Computed values

| compound | symmetry | method | result |
|---|---|---|---|
| CaYS2 | P4/mmm | DFT-PBEsol | lowest zone-center optical phonon frequency (negative if imaginary) 121.6 cm-1; phonon resistivity ρph perpendicular to c at T = 300 K 16.70 μΩ cm; 300 K lattice-scattering resistivity along c 14.65 μΩ cm; electron-phonon mass enhancement parameter λ 0.291; electronic mean free path at T = 300 K 11.09 nm |
| cubic Co4NiNb | F-43m | DFT-PBEsol | lowest zone-center optical phonon frequency (negative if imaginary) 80.34 cm-1 |
| monoclinic SnKBrI2 | P2_1/m | optB88-vdW | lowest zone-center optical phonon frequency (negative if imaginary) 26.09 cm-1 |
| cubic PbCoFeMo | F-43m | DFT-PBEsol | lowest zone-center optical phonon frequency (negative if imaginary) 129.3 cm-1 |